Calculated properties

Formula; Symmetry; Method; Remark; Result
antiperovskite Ti₃AlN; -; DFT-r2SCAN; -; frequency of the lowest Γ-point optical mode (negative values denote imaginary frequencies) 145.2 cm⁻¹
rhombohedral ordered Au₃Ga₀.₅Al₀.₅Cl₆; R3̄m; SevenNet-l3i5 (machine-learned potential); "doubtful: it relaxed to a cell whose proportions differ from the given one's by over 8%; without LO-TO splitting"; highest-frequency Γ mode without LO–TO splitting 319 cm⁻¹